Computed values

r2SCAN meta-GGA run on GaAs:Zn (F-43m, N_Zn = 3.4×10²⁰ cm⁻³, 1.56% of Ga sites), neutral dopant in a -43m configuration, repeated periodically, cell clamped at the dopant-free r2SCAN lattice (remark: not checked against measurements) finished: mean nearest-neighbour distance of zinc = 2.434 Å, distance of Zn from the ideal lattice position = 0.00 Å, average first-nearest-neighbor (1NN) distance at the host site prior to substitution = 2.454 Å